Relaxed structures from a DFT study of the etch step (*Si)(*SiH)2Si(NH2) + H2O(g) → (*Si)(*SiH)Si(NH2)(OH) + *SiH2 (H2O breaking the Si-Si chain bond) on Si(110), with one H on each top Si atom

They can include metastable forms, forms that only their symmetry keeps from distorting, and reference structures, such as a clean host or a free molecule. Many lattices were held, and may come from another functional. Learned potentials proposed many of the starting structures, and made any amorphous part.

A slab (25 H, 1 N and 60 Si atoms), relaxed in r2SCAN+rVV10 with the first 24 atoms held:
86
Lattice="11.531 0 0 0 10.8715 0 0 0 25" pbc="T T F"
H 0 0.874 6
H 3.844 0.874 6
H 7.687 0.874 6
H 1.922 3.203 6
H 5.766 3.203 6
H 9.609 3.203 6
H 0 6.309 6
H 3.844 6.309 6
H 7.687 6.309 6
H 1.922 8.639 6
H 5.766 8.639 6
H 9.609 8.639 6
Si 0 0 7.214
Si 3.844 0 7.214
Si 7.687 0 7.214
Si 1.922 4.077 7.214
Si 5.766 4.077 7.214
Si 9.609 4.077 7.214
Si 0 5.436 7.214
Si 3.844 5.436 7.214
Si 7.687 5.436 7.214
Si 1.922 9.513 7.214
Si 5.766 9.513 7.214
Si 9.609 9.513 7.214
Si 3.844 1.36 9.126
Si 7.687 1.36 9.128
Si 11.529 1.361 9.125
Si 1.921 2.716 9.126
Si 5.765 2.718 9.129
Si 9.608 2.718 9.127
Si -0.001 6.795 9.126
Si 3.844 6.796 9.125
Si 7.687 6.795 9.126
Si 1.921 8.153 9.126
Si 5.765 8.154 9.126
Si 9.609 8.153 9.126
Si 3.844 0.001 11.043
Si 7.688 0.004 11.048
Si 11.529 0.003 11.042
Si 1.922 4.074 11.042
Si 5.763 4.077 11.049
Si 9.607 4.074 11.046
Si 0 5.429 11.04
Si 3.842 5.435 11.04
Si 7.685 5.433 11.042
Si 1.919 9.518 11.039
Si 5.767 9.518 11.041
Si 9.608 9.515 11.041
Si 3.841 6.803 12.949
Si 1.916 8.152 12.949
Si 0 1.361 12.962
Si 3.846 1.364 12.961
Si 7.687 1.357 12.974
Si 1.922 2.719 12.964
Si 5.77 2.724 12.975
Si 9.608 2.717 12.968
Si 0 6.788 12.955
Si 7.683 6.798 12.954
Si 9.612 8.145 12.95
Si 5.763 8.157 12.955
Si 1.934 4.098 14.865
Si 5.777 4.077 14.902
Si 9.61 4.089 14.873
Si 0.003 5.426 14.868
Si 3.858 5.438 14.853
Si 7.689 5.434 14.863
Si 1.913 9.51 14.86
Si 5.771 9.516 14.87
Si 9.613 9.503 14.859
Si 3.838 10.843 14.854
Si 7.699 10.849 14.878
Si 11.527 10.855 14.864
H 3.81 0.833 16.081
H 7.724 0.826 16.103
H 11.525 0.849 16.083
H 1.94 3.225 16.08
H 9.611 3.221 16.09
H 0.005 6.304 16.078
H 3.84 6.312 16.068
H 7.696 6.311 16.076
H 1.919 8.639 16.075
H 5.757 8.639 16.081
H 9.623 8.63 16.073
N 5.887 3.054 16.295
H 5.209 2.314 16.422
H 6.13 3.465 17.186

A slab (25 H, 1 N and 60 Si atoms), relaxed in r2SCAN+rVV10 with the first 24 atoms held:
86
Lattice="11.531 0 0 0 10.8715 0 0 0 25" pbc="T T F"
H 0 0.874 6
H 3.844 0.874 6
H 7.687 0.874 6
H 1.922 3.203 6
H 5.766 3.203 6
H 9.609 3.203 6
H 0 6.309 6
H 3.844 6.309 6
H 7.687 6.309 6
H 1.922 8.639 6
H 5.766 8.639 6
H 9.609 8.639 6
Si 0 0 7.214
Si 3.844 0 7.214
Si 7.687 0 7.214
Si 1.922 4.077 7.214
Si 5.766 4.077 7.214
Si 9.609 4.077 7.214
Si 0 5.436 7.214
Si 3.844 5.436 7.214
Si 7.687 5.436 7.214
Si 1.922 9.513 7.214
Si 5.766 9.513 7.214
Si 9.609 9.513 7.214
Si 0 1.359 9.126
Si 3.844 1.359 9.127
Si 7.687 1.359 9.127
Si 1.922 2.716 9.126
Si 5.765 2.717 9.125
Si 9.609 2.716 9.126
Si 0 6.796 9.127
Si 3.843 6.796 9.125
Si 7.687 6.796 9.125
Si 1.922 8.154 9.127
Si 5.765 8.154 9.126
Si 9.609 8.154 9.126
Si 0 0 11.043
Si 3.844 0.003 11.048
Si 7.686 0.002 11.048
Si 1.923 4.075 11.043
Si 5.765 4.075 11.041
Si 9.608 4.075 11.043
Si 0 5.431 11.041
Si 3.845 5.433 11.039
Si 7.685 5.433 11.038
Si 1.922 9.514 11.044
Si 5.765 9.515 11.043
Si 9.609 9.513 11.043
Si 0 1.361 12.961
Si 3.853 1.37 12.963
Si 7.678 1.369 12.963
Si 1.923 2.718 12.963
Si 5.766 2.745 12.979
Si 9.607 2.717 12.962
Si -0.001 6.786 12.96
Si 3.845 6.791 12.956
Si 7.684 6.791 12.954
Si 1.92 8.145 12.956
Si 9.61 8.144 12.954
Si 5.764 8.152 12.958
Si 1.926 4.09 14.869
Si 5.766 4.094 14.928
Si 9.604 4.089 14.868
Si -0.001 5.423 14.874
Si 3.846 5.438 14.874
Si 7.685 5.438 14.872
Si 1.918 9.511 14.862
Si 5.766 9.517 14.87
Si 9.613 9.51 14.86
Si 0 10.857 14.863
Si 3.838 10.852 14.859
Si 7.693 10.852 14.86
H 3.812 0.829 16.092
H 7.719 0.827 16.093
H 11.529 0.851 16.082
H 1.931 3.214 16.082
H 9.599 3.213 16.081
H 3.819 6.32 16.081
H 7.712 6.321 16.079
H 11.529 6.3 16.084
H 1.921 8.645 16.08
H 5.766 8.646 16.084
H 9.611 8.644 16.079
N 5.772 3.215 16.418
H 4.961 2.66 16.659
H 6.615 2.725 16.688

A slab (27 H, 1 N, 1 O and 60 Si atoms), relaxed in r2SCAN+rVV10 with the first 24 atoms held:
89
Lattice="11.531 0 0 0 10.8715 0 0 0 25" pbc="T T F"
H 0 0.874 6
H 3.844 0.874 6
H 7.687 0.874 6
H 1.922 3.203 6
H 5.766 3.203 6
H 9.609 3.203 6
H 0 6.309 6
H 3.844 6.309 6
H 7.687 6.309 6
H 1.922 8.639 6
H 5.766 8.639 6
H 9.609 8.639 6
Si 0 0 7.214
Si 3.844 0 7.214
Si 7.687 0 7.214
Si 1.922 4.077 7.214
Si 5.766 4.077 7.214
Si 9.609 4.077 7.214
Si 0 5.436 7.214
Si 3.844 5.436 7.214
Si 7.687 5.436 7.214
Si 1.922 9.513 7.214
Si 5.766 9.513 7.214
Si 9.609 9.513 7.214
Si 0.001 1.362 9.124
Si 3.845 1.36 9.127
Si 7.686 1.36 9.126
Si 1.923 2.717 9.127
Si 5.765 2.719 9.131
Si 9.608 2.716 9.126
Si 0.001 6.795 9.126
Si 3.844 6.795 9.125
Si 7.687 6.796 9.123
Si 1.923 8.153 9.127
Si 5.765 8.154 9.126
Si 9.609 8.153 9.126
Si 0.002 0.003 11.04
Si 3.843 0.005 11.048
Si 7.686 0.003 11.045
Si 1.924 4.072 11.046
Si 9.608 4.073 11.044
Si 0.001 5.427 11.038
Si 3.844 5.433 11.039
Si 7.687 5.434 11.037
Si 1.922 9.516 11.041
Si 5.764 9.519 11.039
Si 9.611 9.519 11.038
Si 5.766 4.076 11.054
Si 3.844 6.798 12.949
Si 7.691 6.807 12.94
Si 9.617 8.151 12.946
Si 0 1.358 12.961
Si 3.847 1.358 12.974
Si 7.681 1.364 12.966
Si 1.923 2.716 12.969
Si 5.761 2.732 12.99
Si 9.609 2.716 12.965
Si 0.001 6.787 12.952
Si 1.918 8.148 12.951
Si 5.764 8.155 12.951
Si 7.681 5.431 14.834
Si 1.922 4.087 14.874
Si 5.755 4.079 14.929
Si 9.605 4.093 14.866
Si 0 5.427 14.865
Si 3.841 5.434 14.857
Si 1.917 9.505 14.862
Si 5.759 9.513 14.866
Si 9.618 9.504 14.86
Si 3.833 10.85 14.876
Si 7.694 10.838 14.856
Si 0.001 10.855 14.865
H 3.788 6.342 16.049
H 7.735 6.334 16.035
H 3.818 0.835 16.097
H 7.717 0.82 16.087
H 11.529 0.849 16.084
H 1.921 3.222 16.091
H 9.594 3.229 16.086
H 11.528 6.305 16.075
H 1.91 8.635 16.078
H 5.771 8.633 16.078
H 9.611 8.633 16.075
N 5.663 3.079 16.33
H 6.203 2.224 16.362
H 5.709 3.575 17.216
H 6.501 6.052 17.57
H 5.015 6.094 17.887
O 5.816 5.59 18.068

A slab (27 H, 1 N, 1 O and 60 Si atoms), relaxed in r2SCAN+rVV10 with the first 24 atoms held:
89
Lattice="11.531 0 0 0 10.8715 0 0 0 25" pbc="T T F"
H 0 0.874 6
H 3.844 0.874 6
H 7.687 0.874 6
H 1.922 3.203 6
H 5.766 3.203 6
H 9.609 3.203 6
H 0 6.309 6
H 3.844 6.309 6
H 7.687 6.309 6
H 1.922 8.639 6
H 5.766 8.639 6
H 9.609 8.639 6
Si 0 0 7.214
Si 3.844 0 7.214
Si 7.687 0 7.214
Si 1.922 4.077 7.214
Si 5.766 4.077 7.214
Si 9.609 4.077 7.214
Si 0 5.436 7.214
Si 3.844 5.436 7.214
Si 7.687 5.436 7.214
Si 1.922 9.513 7.214
Si 5.766 9.513 7.214
Si 9.609 9.513 7.214
Si 0 1.36 9.126
Si 3.844 1.359 9.127
Si 7.687 1.359 9.127
Si 1.922 2.717 9.126
Si 5.765 2.716 9.125
Si 9.609 2.716 9.126
Si 0.001 6.795 9.127
Si 3.844 6.796 9.125
Si 7.688 6.797 9.124
Si 1.922 8.154 9.127
Si 5.766 8.154 9.127
Si 9.61 8.154 9.127
Si 0.001 0.001 11.045
Si 3.845 0.002 11.048
Si 7.688 0.003 11.048
Si 1.923 4.075 11.044
Si 5.765 4.078 11.04
Si 9.608 4.076 11.043
Si 0 5.431 11.043
Si 3.844 5.435 11.04
Si 7.686 5.434 11.037
Si 1.922 9.514 11.045
Si 5.767 9.515 11.044
Si 9.61 9.514 11.044
Si 0 1.362 12.963
Si 3.852 1.368 12.966
Si 7.682 1.369 12.965
Si 1.923 2.719 12.965
Si 5.767 2.742 12.974
Si 9.608 2.721 12.965
Si -0.001 6.787 12.962
Si 3.845 6.794 12.956
Si 7.685 6.79 12.953
Si 1.92 8.146 12.957
Si 9.609 8.145 12.955
Si 5.766 8.153 12.959
Si 1.927 4.092 14.869
Si 5.767 4.107 14.906
Si 9.602 4.093 14.871
Si -0.001 5.426 14.877
Si 3.842 5.447 14.878
Si 7.689 5.451 14.88
Si 1.917 9.511 14.864
Si 5.768 9.511 14.877
Si 9.614 9.509 14.864
Si 3.841 10.847 14.86
Si 7.693 10.848 14.86
Si -0.001 10.858 14.866
H 3.814 0.828 16.092
H 7.719 0.827 16.093
H 11.53 0.852 16.085
H 1.932 3.216 16.082
H 9.598 3.214 16.082
H 0 6.303 16.086
H 3.822 6.325 16.085
H 7.712 6.337 16.079
H 1.92 8.645 16.082
H 5.769 8.638 16.089
H 9.611 8.643 16.082
N 5.765 3.2 16.409
H 4.946 2.621 16.57
H 6.589 2.631 16.577
H 5.908 4.639 17.748
O 6.062 5.479 18.221
H 5.835 5.297 19.137

A slab (27 H, 1 N, 1 O and 60 Si atoms), relaxed in r2SCAN+rVV10 with the first 24 atoms held:
89
Lattice="11.531 0 0 0 10.8715 0 0 0 25" pbc="T T F"
H 0 0.874 6
H 3.844 0.874 6
H 7.687 0.874 6
H 1.922 3.203 6
H 5.766 3.203 6
H 9.609 3.203 6
H 0 6.309 6
H 3.844 6.309 6
H 7.687 6.309 6
H 1.922 8.639 6
H 5.766 8.639 6
H 9.609 8.639 6
Si 0 0 7.214
Si 3.844 0 7.214
Si 7.687 0 7.214
Si 1.922 4.077 7.214
Si 5.766 4.077 7.214
Si 9.609 4.077 7.214
Si 0 5.436 7.214
Si 3.844 5.436 7.214
Si 7.687 5.436 7.214
Si 1.922 9.513 7.214
Si 5.766 9.513 7.214
Si 9.609 9.513 7.214
Si 3.845 1.361 9.126
Si 7.686 1.36 9.128
Si 11.53 1.362 9.124
Si 1.922 2.717 9.126
Si 5.766 2.719 9.131
Si 9.608 2.717 9.126
Si 0.001 6.794 9.127
Si 3.845 6.796 9.124
Si 7.687 6.795 9.125
Si 1.922 8.153 9.126
Si 5.766 8.154 9.127
Si 9.61 8.153 9.126
Si -0.001 0.004 11.041
Si 3.846 0.004 11.046
Si 7.689 0.005 11.049
Si 1.923 4.072 11.045
Si 9.608 4.072 11.046
Si 0 5.428 11.04
Si 3.843 5.434 11.038
Si 7.687 5.432 11.038
Si 1.92 9.52 11.038
Si 5.768 9.519 11.041
Si 9.61 9.516 11.04
Si 5.764 4.076 11.055
Si 3.84 6.806 12.943
Si 7.687 6.797 12.946
Si 9.613 8.147 12.949
Si 1.915 8.152 12.946
Si 0 1.358 12.964
Si 3.851 1.364 12.967
Si 7.686 1.358 12.976
Si 1.923 2.716 12.968
Si 5.772 2.731 12.99
Si 9.609 2.716 12.97
Si 0 6.787 12.954
Si 5.766 8.154 12.951
Si 3.854 5.435 14.839
Si 1.929 4.097 14.867
Si 5.776 4.076 14.928
Si 9.61 4.088 14.875
Si 0.001 5.427 14.869
Si 7.691 5.434 14.853
Si 1.913 9.506 14.861
Si 5.773 9.512 14.867
Si 9.614 9.502 14.862
Si 3.839 10.838 14.857
Si 7.7 10.849 14.88
Si 11.529 10.854 14.868
H 3.804 6.332 16.043
H 7.743 6.346 16.041
H 3.816 0.822 16.086
H 7.713 0.83 16.103
H 11.529 0.848 16.087
H 1.942 3.23 16.086
H 9.607 3.222 16.092
H 0.004 6.306 16.078
H 1.917 8.633 16.073
H 5.761 8.632 16.078
H 9.621 8.627 16.074
N 5.873 3.071 16.326
H 5.298 2.241 16.379
H 5.88 3.567 17.213
H 5.064 6.028 17.676
H 6.573 6.114 17.832
O 5.813 5.579 18.086

A slab (27 H, 1 N, 1 O and 60 Si atoms), relaxed in r2SCAN+rVV10 with the first 24 atoms held:
89
Lattice="11.531 0 0 0 10.8715 0 0 0 25" pbc="T T F"
H 0 0.874 6
H 3.844 0.874 6
H 7.687 0.874 6
H 1.922 3.203 6
H 5.766 3.203 6
H 9.609 3.203 6
H 0 6.309 6
H 3.844 6.309 6
H 7.687 6.309 6
H 1.922 8.639 6
H 5.766 8.639 6
H 9.609 8.639 6
Si 0 0 7.214
Si 3.844 0 7.214
Si 7.687 0 7.214
Si 1.922 4.077 7.214
Si 5.766 4.077 7.214
Si 9.609 4.077 7.214
Si 0 5.436 7.214
Si 3.844 5.436 7.214
Si 7.687 5.436 7.214
Si 1.922 9.513 7.214
Si 5.766 9.513 7.214
Si 9.609 9.513 7.214
Si 0 1.36 9.126
Si 3.844 1.359 9.127
Si 7.687 1.359 9.127
Si 1.922 2.717 9.126
Si 5.765 2.716 9.125
Si 9.609 2.716 9.126
Si 0 6.795 9.127
Si 3.844 6.796 9.125
Si 7.687 6.797 9.124
Si 1.922 8.154 9.127
Si 5.766 8.154 9.127
Si 9.61 8.154 9.127
Si 0 0.001 11.044
Si 3.845 0.002 11.048
Si 7.687 0.003 11.048
Si 1.923 4.075 11.044
Si 5.766 4.077 11.041
Si 9.608 4.075 11.044
Si 0 5.431 11.043
Si 3.845 5.434 11.04
Si 7.687 5.434 11.036
Si 1.922 9.514 11.045
Si 5.766 9.515 11.045
Si 9.609 9.514 11.044
Si -0.001 1.362 12.961
Si 3.851 1.367 12.965
Si 7.681 1.367 12.966
Si 1.924 2.718 12.963
Si 5.766 2.741 12.977
Si 9.608 2.72 12.966
Si -0.001 6.786 12.962
Si 3.845 6.793 12.956
Si 7.685 6.791 12.951
Si 1.919 8.146 12.957
Si 9.61 8.146 12.955
Si 5.766 8.152 12.959
Si 1.926 4.09 14.868
Si 5.767 4.11 14.908
Si 9.602 4.093 14.871
Si -0.001 5.424 14.877
Si 3.842 5.446 14.877
Si 7.69 5.452 14.876
Si 1.916 9.512 14.865
Si 5.766 9.509 14.878
Si 9.615 9.51 14.864
Si 3.84 10.847 14.861
Si 7.692 10.847 14.862
Si -0.001 10.859 14.865
H 3.817 0.83 16.091
H 7.715 0.828 16.093
H 11.529 0.855 16.083
H 1.928 3.207 16.076
H 9.596 3.214 16.082
H 0.002 6.302 16.087
H 3.821 6.327 16.082
H 7.714 6.341 16.072
H 1.917 8.645 16.081
H 5.767 8.634 16.089
H 9.616 8.643 16.08
N 5.765 3.213 16.417
H 4.947 2.634 16.585
H 6.59 2.648 16.594
H 5.91 4.696 17.733
O 6.081 5.546 18.182
H 5.759 5.422 19.079

A slab (27 H, 1 N, 1 O and 60 Si atoms), relaxed in r2SCAN+rVV10 with the first 24 atoms held:
89
Lattice="11.531 0 0 0 10.8715 0 0 0 25" pbc="T T F"
H 0 0.874 6
H 3.844 0.874 6
H 7.687 0.874 6
H 1.922 3.203 6
H 5.766 3.203 6
H 9.609 3.203 6
H 0 6.309 6
H 3.844 6.309 6
H 7.687 6.309 6
H 1.922 8.639 6
H 5.766 8.639 6
H 9.609 8.639 6
Si 0 0 7.214
Si 3.844 0 7.214
Si 7.687 0 7.214
Si 1.922 4.077 7.214
Si 5.766 4.077 7.214
Si 9.609 4.077 7.214
Si 0 5.436 7.214
Si 3.844 5.436 7.214
Si 7.687 5.436 7.214
Si 1.922 9.513 7.214
Si 5.766 9.513 7.214
Si 9.609 9.513 7.214
Si 0.001 1.362 9.124
Si 3.844 1.36 9.127
Si 7.687 1.36 9.126
Si 1.923 2.717 9.126
Si 5.765 2.719 9.131
Si 9.609 2.716 9.126
Si 0 6.794 9.126
Si 3.844 6.795 9.125
Si 7.687 6.796 9.124
Si 1.922 8.153 9.126
Si 5.765 8.154 9.126
Si 9.609 8.153 9.126
Si 0.001 0.004 11.041
Si 3.843 0.004 11.048
Si 7.686 0.003 11.045
Si 1.923 4.071 11.047
Si 9.607 4.073 11.044
Si 0 5.428 11.039
Si 3.843 5.432 11.039
Si 7.687 5.433 11.038
Si 1.921 9.516 11.041
Si 5.764 9.518 11.04
Si 9.611 9.519 11.038
Si 5.766 4.076 11.055
Si 3.843 6.797 12.947
Si 7.69 6.805 12.942
Si 9.616 8.151 12.945
Si -0.001 1.358 12.963
Si 3.845 1.356 12.976
Si 7.681 1.364 12.966
Si 1.923 2.715 12.969
Si 5.759 2.729 12.988
Si 9.608 2.716 12.966
Si 0 6.787 12.953
Si 1.917 8.147 12.95
Si 5.765 8.154 12.951
Si 7.676 5.433 14.838
Si 1.921 4.087 14.874
Si 5.753 4.073 14.926
Si 9.601 4.095 14.866
Si 3.84 5.433 14.854
Si 11.529 5.425 14.866
Si 1.916 9.503 14.862
Si 5.759 9.511 14.867
Si 9.617 9.504 14.86
Si 3.831 10.848 14.879
Si 7.692 10.838 14.857
Si 0.001 10.854 14.867
H 3.792 6.342 16.046
H 7.726 6.331 16.041
H -0.001 0.847 16.085
H 3.817 0.83 16.102
H 7.716 0.821 16.087
H 1.921 3.222 16.092
H 9.589 3.228 16.085
H 11.526 6.306 16.074
H 1.908 8.628 16.075
H 5.771 8.63 16.078
H 9.61 8.632 16.074
N 5.655 3.07 16.327
H 6.23 2.24 16.382
H 5.65 3.57 17.212
H 6.49 5.997 17.667
H 4.986 6.094 17.861
O 5.75 5.562 18.108

A slab (27 H, 1 N, 1 O and 60 Si atoms), relaxed in r2SCAN+rVV10 with the first 24 atoms held:
89
Lattice="11.531 0 0 0 10.8715 0 0 0 25" pbc="T T F"
H 0 0.874 6
H 3.844 0.874 6
H 7.687 0.874 6
H 1.922 3.203 6
H 5.766 3.203 6
H 9.609 3.203 6
H 0 6.309 6
H 3.844 6.309 6
H 7.687 6.309 6
H 1.922 8.639 6
H 5.766 8.639 6
H 9.609 8.639 6
Si 0 0 7.214
Si 3.844 0 7.214
Si 7.687 0 7.214
Si 1.922 4.077 7.214
Si 5.766 4.077 7.214
Si 9.609 4.077 7.214
Si 0 5.436 7.214
Si 3.844 5.436 7.214
Si 7.687 5.436 7.214
Si 1.922 9.513 7.214
Si 5.766 9.513 7.214
Si 9.609 9.513 7.214
Si 0.018 1.376 9.111
Si 3.852 1.366 9.13
Si 7.675 1.366 9.124
Si 1.935 2.724 9.12
Si 9.607 2.706 9.118
Si 3.848 6.783 9.138
Si 7.676 6.787 9.122
Si 11.525 6.793 9.118
Si 1.922 8.141 9.117
Si 5.76 8.154 9.125
Si 9.602 8.152 9.122
Si 5.768 2.738 9.169
Si 0.026 0.028 11.021
Si 3.828 -0.001 11.043
Si 7.669 0.024 11.05
Si 1.924 4.062 11.048
Si 9.597 4.058 11.032
Si 7.688 5.429 11.039
Si 11.519 5.405 11.013
Si 1.926 9.5 11.026
Si 5.752 9.525 11.034
Si 9.626 9.59 10.981
Si 3.852 5.41 11.059
Si 5.763 4.05 11.156
Si 7.799 6.933 12.831
Si 11.523 6.805 12.88
Si 1.942 8.082 12.901
Si 5.792 8.14 12.924
Si 9.686 8.262 12.874
Si 3.799 1.3 13.003
Si 7.65 1.355 12.999
Si 11.509 1.36 12.961
Si 1.901 2.71 12.976
Si 9.577 2.715 12.965
Si 3.89 6.743 12.985
Si 5.701 2.674 13.128
H 6.512 4.982 14.25
Si 7.788 5.611 14.713
Si 1.841 4.148 14.835
Si 9.586 4.138 14.831
Si 11.479 5.492 14.803
Si 1.855 9.392 14.811
Si 3.777 10.687 14.842
Si 3.812 5.422 14.947
Si 5.768 9.456 14.855
Si 9.615 9.519 14.853
Si 0.011 10.839 14.853
Si 7.673 10.826 14.882
Si 5.35 3.66 15.309
H 7.545 6.394 15.952
H 11.49 6.364 16.016
H 1.821 8.528 16.03
H 9.633 8.581 16.018
H 0.083 0.819 16.08
H 7.661 0.811 16.109
H 1.712 3.296 16.061
H 9.583 3.334 16.086
H 3.721 6.335 16.128
H 5.779 8.568 16.057
H 3.654 0.486 16.161
O 6.789 3.736 16.168
H 3.479 2.622 16.428
N 4.478 2.753 16.49
H 4.907 1.915 16.86
H 6.642 3.606 17.111

A slab (27 H, 1 N, 1 O and 60 Si atoms), relaxed in r2SCAN+rVV10 with the first 24 atoms held:
89
Lattice="11.531 0 0 0 10.8715 0 0 0 25" pbc="T T F"
H 0 0.874 6
H 3.844 0.874 6
H 7.687 0.874 6
H 1.922 3.203 6
H 5.766 3.203 6
H 9.609 3.203 6
H 0 6.309 6
H 3.844 6.309 6
H 7.687 6.309 6
H 1.922 8.639 6
H 5.766 8.639 6
H 9.609 8.639 6
Si 0 0 7.214
Si 3.844 0 7.214
Si 7.687 0 7.214
Si 1.922 4.077 7.214
Si 5.766 4.077 7.214
Si 9.609 4.077 7.214
Si 0 5.436 7.214
Si 3.844 5.436 7.214
Si 7.687 5.436 7.214
Si 1.922 9.513 7.214
Si 5.766 9.513 7.214
Si 9.609 9.513 7.214
Si 0.018 1.378 9.109
Si 3.851 1.364 9.134
Si 7.675 1.366 9.124
Si 1.936 2.725 9.122
Si 9.606 2.704 9.115
Si 3.847 6.783 9.138
Si 7.675 6.788 9.121
Si 11.526 6.792 9.119
Si 1.922 8.142 9.116
Si 5.76 8.154 9.126
Si 9.602 8.152 9.122
Si 5.767 2.737 9.17
Si 0.025 0.032 11.019
Si 7.669 0.024 11.049
Si 9.596 4.054 11.028
Si 7.688 5.425 11.034
Si 11.518 5.4 11.012
Si 1.923 9.503 11.023
Si 5.753 9.526 11.034
Si 9.627 9.59 10.982
Si 3.828 0.001 11.052
Si 1.927 4.061 11.054
Si 3.852 5.414 11.061
Si 5.76 4.05 11.158
Si 7.797 6.929 12.821
Si 11.518 6.794 12.881
Si 1.932 8.075 12.887
Si 5.796 8.144 12.923
Si 9.685 8.258 12.874
Si 3.8 1.294 13.025
Si 7.65 1.353 12.999
Si 11.513 1.36 12.962
Si 1.905 2.711 12.987
Si 9.578 2.71 12.959
Si 3.888 6.757 12.979
Si 5.704 2.679 13.133
H 6.5 5.03 14.309
Si 7.81 5.632 14.719
Si 1.858 4.149 14.85
Si 9.584 4.132 14.823
Si 11.484 5.481 14.808
Si 1.845 9.372 14.798
Si 0.011 10.833 14.848
Si 3.822 5.438 14.937
Si 5.771 9.45 14.861
Si 9.613 9.518 14.852
Si 3.77 10.656 14.856
Si 7.671 10.827 14.883
Si 5.383 3.699 15.301
H 7.629 6.451 15.943
H 11.479 6.357 16.019
H 1.8 8.504 16.014
H 9.633 8.584 16.019
H 0.088 0.81 16.078
H 7.672 0.816 16.11
H 3.64 2.27 16.14
H 1.75 3.3 16.078
H 9.555 3.324 16.078
H 3.729 6.343 16.126
H 5.796 8.552 16.055
H 3.635 0.409 16.193
O 6.716 3.921 16.297
N 4.566 2.599 16.362
H 6.909 3.133 16.818
H 4.583 2.874 17.338

A slab (27 H, 1 N, 1 O and 60 Si atoms), relaxed in r2SCAN+rVV10 with the first 24 atoms held:
89
Lattice="11.531 0 0 0 10.8715 0 0 0 25" pbc="T T F"
H 0 0.874 6
H 3.844 0.874 6
H 7.687 0.874 6
H 1.922 3.203 6
H 5.766 3.203 6
H 9.609 3.203 6
H 0 6.31 6
H 3.844 6.31 6
H 7.687 6.31 6
H 1.922 8.639 6
H 5.766 8.639 6
H 9.609 8.639 6
Si 0 0 7.214
Si 3.844 0 7.214
Si 7.687 0 7.214
Si 1.922 4.077 7.214
Si 5.766 4.077 7.214
Si 9.609 4.077 7.214
Si 0 5.436 7.214
Si 3.844 5.436 7.214
Si 7.687 5.436 7.214
Si 1.922 9.513 7.214
Si 5.766 9.513 7.214
Si 9.609 9.513 7.214
Si 0.007 1.37 9.118
Si 3.848 1.363 9.123
Si 7.686 1.362 9.127
Si 1.929 2.721 9.119
Si 5.77 2.724 9.141
Si 9.606 2.716 9.13
Si 3.847 6.799 9.127
Si 7.682 6.784 9.144
Si 11.521 6.79 9.119
Si 1.911 8.142 9.115
Si 5.771 8.153 9.124
Si 9.604 8.154 9.129
Si 0.011 0.03 11.041
Si 1.928 4.084 11.03
Si 3.851 5.432 11.039
Si 11.519 5.42 11.026
Si 1.913 9.498 11.024
Si 5.776 9.522 11.033
Si 9.626 9.551 11.021
Si 3.83 10.839 11.013
Si 7.694 0.019 11.053
Si 5.752 4.06 11.088
Si 9.599 4.068 11.053
Si 7.682 5.423 11.078
Si 3.79 1.279 12.943
Si 11.515 1.421 12.948
Si 1.933 2.725 12.941
Si 11.525 6.799 12.915
Si 1.93 8.101 12.912
Si 5.785 8.159 12.941
Si 9.64 8.211 12.935
Si 7.661 1.367 12.987
Si 5.688 2.64 12.981
Si 9.566 2.763 13.009
Si 3.888 6.775 12.962
Si 7.724 6.845 12.952
Si 0.038 0.037 14.822
Si 1.976 4.139 14.809
Si 0.068 5.457 14.822
Si 1.866 9.439 14.809
Si 9.65 9.592 14.85
Si 3.791 10.734 14.832
Si 9.656 4.17 14.905
Si 3.945 5.436 14.898
Si 5.775 9.488 14.865
Si 7.682 10.855 14.88
Si 5.413 3.598 15.126
Si 8.157 5.962 15.079
O 6.997 3.462 15.609
H 8.976 7.027 15.712
H 6.948 5.91 15.943
H 1.871 3.281 16.034
H 0.107 6.338 16.03
H 1.818 8.589 16.037
H 3.664 0.609 16.109
H 7.671 0.82 16.118
H 0.098 0.869 16.064
H 9.701 3.334 16.142
H 3.867 6.302 16.113
H 5.781 8.597 16.066
H 9.749 8.815 16.116
N 4.67 2.834 16.47
H 3.67 2.825 16.604
H 7.132 3.63 16.551
H 5.081 1.977 16.815
